Calculated properties

- hafnium platinum selenide (HfPtSe₄) in P1, no. 1: rev-vdW-DF2 mean electron mass 0.67 electron masses
- C₄H₆O₂ in Fdd2, no. 43, under 4 GPa: optPBE-vdW mean electron mass 1.63 electron masses
- C₂₀H₁₇ClN₂O₄ in P1, no. 1, under 3 GPa: LDA mean electron mass 5.20 electron masses
- C₁₂H₆N₂O₂S in P2₁/c, no. 14, under 4 GPa: r2SCAN+D3(BJ) mean electron mass 3.49 electron masses
- hafnium iron platinum antimonide (Hf₂FePtSb₂) in I-42d, no. 122, (001) in-plane biaxial strain of +1.2%: r2SCAN+rVV10 (remark: doubtful) mean electron mass 2.66 electron masses
- KHS in Pmc21: HSE06 mean electron mass 0.50 electron masses
- MgGa₂Se₂S₂ in C2, no. 5: r²SCAN mean electron mass 0.21 electron masses
- Ruddlesden-Popper Sr₂TiO₄: r²SCAN (remark: doubtful) mean electron mass 0.65 electron masses
- rubidium indium bismuth bromide (Rb₂InBiBr₆) in Fm-3m, no. 225: LAK mean electron mass 0.20 electron masses
- Li₂TeS₄ in I-42m, no. 121: vdW-DF2 mean electron mass 1.35 electron masses
- Ga₂TeSe₄ in I4/m, no. 87, +2% axial strain along [001] at fixed cross-section: LDA mean electron mass 0.23 electron masses
- thortveitite-type In2Ge2O7 in C2/m, +4.5% shear strain between [001] and [010]: r2SCAN-L mean electron mass 0.25 electron masses
- tungsten molybdenum oxide (WMoO₆), two-dimensional crystal, +1.6% in-plane biaxial strain: LDA+SOC mean electron mass 0.71 electron masses
- Ca₂ScO₃F in P4/nmm, no. 129: WC mean electron mass 0.51 electron masses
- Be₂Zn₃Se₃Te₂ in R3m, no. 160, under 1 GPa: PBEsol mean electron mass 0.14 electron masses
- BiTlSeTe in P-6m2, no. 187: PBEsol (remark: doubtful) mean electron mass 0.15 electron masses
- CTe2 in P42/mnm: r2SCAN+D3(BJ) mean electron mass 0.65 electron masses
- hexagonal La₂O₃ in P-3m1, no. 164: PBEsol+D3(BJ) mean electron mass 1.25 electron masses
- Al₅PBi₂Sb₂ in I-4m2, no. 119: N12 mean electron mass 0.05 electron masses
- potassium cadmium tin chloride (K₂CdSnCl₆) in R3, no. 146, with the lattice vectors of K₂CdSnBr₆: HSE06 (remark: doubtful) mean electron mass 0.67 electron masses
- LaSb₂O₄Cl in P4/mmm, no. 123: PBEsol mean electron mass 0.27 electron masses
- silver zinc gallium sulfide (AgZnGaS₃) in Cm, no. 8, (001) in-plane biaxial strain of +2%: r²SCAN mean electron mass 0.18 electron masses
- nickel palladium tin sulfide (NiPdSn₂S₆) in Cm, no. 8: BEEF-vdW mean electron mass 0.50 electron masses
- MgZn₄S₃Se₂ in R3m, no. 160: HLE17 mean electron mass 0.22 electron masses